orthorhombic Cd2CoHgTe4 (space group Pmm2, no. 25) by r²SCAN => harmonic mean of the directional hole effective masses 0.372 m0, highest spin moment of any atom 2.370 μ_B
tetragonal Sc2CoGa (space group P4/mmm, no. 123) by WC => E_form -0.52 eV/atom